First-principles data

We ran DFT-r2SCAN on BCNa [P63/mmc, #194] and found that its volume per atom is 9.4 Å^3/atom.
We ran DFT-r2SCAN on an Al2NbTi3(01-11) slab [P-3m1, #164] and found that its surface energy per unit area is 2.25 J/m2.
When Mg2Ta2O7 [P21/c] is calculated with DFT-r2SCAN, the volume per atom is 11.3 Å^3/atom.
We ran r2SCAN+rVV10 on HgMgS2 [Pmn21, #31] and found that its volume per atom is 23.9 Å^3/atom.